DFT results

Compound  Space group  System  Method  Lattice parameter a [Å]  c [Å]  Mass density [g/cm³]  Mean nearest-neighbour (NN) spacing [Å]  Shortest Se nearest-neighbour distance [Å]  Longest Se bond length in the first coordination shell [Å]
TaWS3Se  P3m1  -0.5% biaxial strain in the (0001) plane  PBE+D3(BJ)  3.244  12.19  8.073  2.454  2.538  2.538